PBEsol on HSE06 geometries run on anatase TiO2 in I4_1/amd, #141, Fe replacing Ti, charge -2, spin 2, about D2d symmetry, nucleus: Ti with 6 O at 1.83 to 2.00 Å, 3.75 Å from the atom with the most spin, mean of 4 alike (remark: not checked against measurements) finished: quadrupole coupling eQVzz/h of ⁴⁷Ti = -23.5 MHz
DD-PBE0 on HSE06 geometries run on beta-Si3N4, Ti–vacancy complex (Ti_Si–V_N), charge -2, spin 1/2, on the N site with 3 Si at a mean 1.74 Å, about Cs symmetry, nucleus: Ti with 3 N at 2.00 to 2.02 Å, part of the defect and with the most spin (remark: not checked against measurements) finished: quadrupole coupling eQVzz/h of ⁴⁷Ti = 46.9 MHz
r2SCAN on HSE06 geometries run on monoclinic HfO2 in P21/c, Ti on Hf's site next to a vacancy of O, charge +1, spin 1/2, on the O site with 3 Hf at a mean 2.08 Å, about C1 symmetry, nucleus: Ti with 6 O at 1.96 to 2.28 Å, part of the defect and with the most spin (remark: not checked against measurements) finished: quadrupole coupling eQVzz/h of ⁴⁷Ti = -31.6 MHz
r2SCAN on HSE06 geometries run on 4H-SiC in P6_3mc, #186, Ti–vacancy complex (Ti_Si–V_Si), 4H polytype, charge -2, spin 1, on the hexagonal site of Si and the quasi-cubic site of Si, about Cs symmetry, nucleus: Ti with 4 C at 1.85 to 2.10 Å, part of the defect, 4.4 Å from the atom with the most spin (remark: not checked against measurements) finished: quadrupole coupling eQVzz/h of ⁴⁷Ti = -37.4 MHz